Task: estimate the r²SCAN's bands with HSE06's correction to the gap (without spin-orbit coupling) result for Zn4KP3 [No. 166] (temperature: 300, doping: 20).
Answer: calculated E_CBM − E_VBM of the bands used (negative for an overlap) 1.19 eV